DFT results

Ga6Al15Si2P19 [P1], far pair / HSE06 (remark: doubtful: the cells may be in different spin or electronic states, so their differences needn't come from the stated change) / calculated widest gap near the Fermi level: 1.592 eV
Pb4Sn3S2Te5 [P1], Al substituting for Sn (next to 3 S and 3 Te), 1 in 6 / vdW-DF-cx (remark: doubtful: it includes the strain energy of another functional's geometry) / substitution energy: 0.07 eV
trigonal CoAuAgSn2 [#156], (11-20) slab, 4.3 Å slab / HSE03 (remark: doubtful: the cells may differ in a second way, such as a distortion that only some of them made, so their differences needn't come from the stated change) / work function: 4.06 eV
kesterite Cu2ZnSnS4, bismuth dopant on a zinc site, sublattice concentration 1/4 / r2SCAN / substitution energy: 3.09 eV
orthorhombic HfZrVN3 [#44], (010) slab, 8.9 Å slab / HSE06 (remark: doubtful) / spin polarisation near the Fermi level: -61.40 %
orthorhombic Cd4ZnS4Te [#44] / HSE06 / lattice constant a: 4.191 Å / lattice constant b: 4.192 Å / lattice constant c: 29.62 Å / density: 4.920 g/cm³ / mean distance to the nearest neighbour: 2.534 Å / shortest distance between two atoms: 2.409 Å
hexagonal AuCu6Sn5 [#187], neutral native copper interstitial, 36-atom host supercell / r2SCAN / density of states within about 0.4 eV of the Fermi level: 0.341 states/eV per atom
Rb2LiRhBr6 [P-3m1] / PBEsol / calculated smallest direct gap: 1.426 eV
triclinic Zr4CN3 [#2] / GAM / density of states within about 0.4 eV of the Fermi level: 0.301 states/eV per atom
monoclinic KBa2BiO [#12] / r2SCAN / volume: 31.4 Å³/atom
trigonal PtSnTa2Se8 [#156], neutral vacancy on the tantalum sublattice (site 2 of 2), 36-atom host supercell / OFR2 / density of states within about 0.4 eV of the Fermi level: 0.336 states/eV per atom
Sn3O4 [Pbam], (100) surface, 7.3 Å film / vdW-DF-C09 / ionization energy: 5.51 eV
monoclinic Sr5Zn6 [#12] / PBEsol / density of states within about 0.4 eV of the Fermi level: 0.822 states/eV per atom
triclinic Bi2Te2S [#2] / PBEsol / lattice constant a: 4.319 Å / lattice constant b: 6.214 Å / lattice constant c: 12.04 Å
1T-ZrTe2 [P-3m1], Mo substituting for Zr, 1 in 9 / OFR2 (remark: doubtful: a missing or small moment may come from starting with too little spin, or none) / density of states within about 0.4 eV of the Fermi level: 0.438 states/eV per atom / net spin moment of the cell: 0.000 μB / largest spin moment on one atom: 0.000 μB
HoPdBi [F-43m], (110) surface, 4.7 Å film / WC (remark: doubtful: the run may have ended in a false, metastable or unconverged electronic or spin state) / density of states within about 0.2 eV of the Fermi level: 0.139 states/eV per atom / spin polarisation near the Fermi level: 27.65 % / largest spin moment on one atom: 4.071 μB
W3Au [Fm-3m] / PBEsol / volume: 16.1 Å³/atom
orthorhombic MgY3Ir3Zn2 [#38] / SG4 (remark: doubtful: it includes the strain energy of another functional's geometry) / formation energy: -0.59 eV/atom
tetragonal Y2GeMoO8 [#82], indium dopant on a germanium site, sublattice concentration 1/4 / r²SCAN+D3(BJ) / net spin moment of the cell: 1 μB / largest spin moment on one atom: 0.131 μB
chalcopyrite CuGaSe2 [#122], vanadium dopant on a gallium site, sublattice concentration 1/8 / SevenNet-l3i5+D3(BJ) (machine-learned potential) / substitution energy: 0.89 eV
rhombohedral InAu2SbBi2 [#160] / PBEsol / lowest optical phonon at the zone centre (negative if imaginary): 34.70 cm⁻¹
Pb3SSe2 [P21/m], (100) surface, 14.8 Å film / PBEsol / ionization energy: 4.72 eV
orthorhombic OsO2BrCl [#42] / vdW-DF-cx (remark: doubtful: it includes the strain energy of another functional's geometry) / energy of mixing from OsO2Cl2 and OsO2Br2 in the I4/mmm structure: 0.694 meV/atom
orthorhombic Sb4SeTe5 [#44], (100) slab, 6.5 Å slab / PBEsol / work function: 4.52 eV